Q: What does r2SCAN ΔSCF on r2SCAN+rVV10 geometries give for a Cl atom (in AlCl2; bonded to Al) of the adsorbed product of the step O-H* + AlCl3 → O-AlCl2* + HCl on hydroxyl-covered β-Ga2O3(010) slab with 5.8 terminal and 5.8 bridging OH per nm² of surface (adsorbed at an areal density of 0.73/nm²) (remark: not checked against measurements; the product may have lower forms)?
A: The EB(Cl 2p3/2) − EB(Cl 2p3/2, Cl bonded to Al in AlCl3 gas) is -3.09 eV, the initial-state component of the Cl 2p3/2 binding energy shift with respect to Cl bound to Al in gaseous AlCl3 is -2.07 eV and the final-state component ΔE_final of the Cl 2p3/2 shift from Cl bonded to Al in AlCl3 gas is -1.02 eV.

Task: estimate the r2SCAN ΔSCF on r2SCAN+rVV10 geometries result for a Cl atom (bonded to Si, and to Si of the surface; Cl-Si 2.22 Å, Cl-surface Si 2.25 Å; one of 2 alike) of intact adsorbed SiHCl3 on bare (0001)-oriented β-Si3N4 surface (adsorbed at an areal density of 0.67/nm²) (remark: not checked against measurements; the surface is metastable, as it has a lower form; at best metastable, as a reacted form is lower).
Answer: EB(Cl 2p3/2) − EB(Cl 2p3/2, Cl bonded to Si in SiHCl3 gas) 0.01 eV, initial-state component of the Cl 2p3/2 binding energy shift with respect to Cl bound to Si in gaseous SiHCl3 1.74 eV and final-state component ΔE_final of the Cl 2p3/2 shift from Cl bonded to Si in SiHCl3 gas -1.73 eV

Task: estimate the r2SCAN ΔSCF on r2SCAN+rVV10 geometries result for a Cl atom (bonded to Sn; one of 2 alike) of intact adsorbed SnCl4 on hydroxylated monoclinic HfO2(-111) surface (2.3 terminal OH/nm², 2.3 bridging OH/nm²) (adsorbed at an areal density of 0.76/nm²) (remark: not checked against measurements; a bond of the surface opens).
Answer: EB(Cl 2p3/2) − EB(Cl 2p3/2, Cl bonded to Sn in SnCl4 gas) -2.36 eV, initial-state component of the Cl 2p3/2 binding energy shift with respect to Cl bound to Sn in gaseous SnCl4 -1.09 eV and final-state component ΔE_final of the Cl 2p3/2 shift from Cl bonded to Sn in SnCl4 gas -1.27 eV

Task: estimate the HSE06 ΔSCF on r2SCAN+rVV10 geometries result for a Cl atom (bonded to Mo, and to Si of the surface; one of 4 alike) of intact adsorbed MoCl5 on clean Si(100)-p(2×2) with buckled dimers (adsorbed at an areal density of 0.85/nm²) (remark: not checked against measurements; may be in another magnetic state; at best metastable, as a reacted form is lower; less sure, as electrons probably drifted into a level that the hole pulls down).
Answer: EB(Cl 2p3/2) − EB(Cl 2p3/2, Cl bonded to H in HCl gas) -2.32 eV

Task: estimate the RPBE ΔSCF on r2SCAN+rVV10 geometries result for a Cl atom (bonded to Al, and to Mo of the surface) of intact adsorbed AlMeCl2 on Mo(110) (clean surface) (adsorbed at an areal density of 0.89/nm²) (remark: not checked against measurements; at best metastable, as a reacted form is lower).
Answer: core-level Cl 2p3/2 binding-energy shift (relative to Cl bonded to Al in gaseous AlMeCl2, after adding the adsorbate-free surface's work function) -2.42 eV